DFT results

Formula & Space group & Case & Theory & Result \\
\hline
FeIrCdPb & #99 & - & DFT-PBEsol & density 13.74 g/cm³; mean distance to the nearest neighbour 2.788 Å; lattice constant a 3.198 Å; lattice constant c 6.712 Å; mean distance from the Ir site to its 14 nearest neighbours 3.008 Å \\
KHAs$_2$O$_6$ & #14 & +1.2% biaxial strain parallel to (100) & DFT-PBE & lattice constant a 6.150 Å; lattice constant b 9.942 Å; lattice constant c 9.469 Å; density 3.295 g/cm³; mean distance to the nearest neighbour 1.706 Å; shortest distance from O to its first shell of neighbours 1.010 Å \\